Computed values

According to RPBE, the (0001) surface of ZrMn6Ge6 (P6/mmm) has an adsorption energy of H by RPBE of -0.68 eV, an adsorption energy of Cl by RPBE of -0.97 eV and an adsorption energy of H less that of Cl by RPBE of 0.29 eV.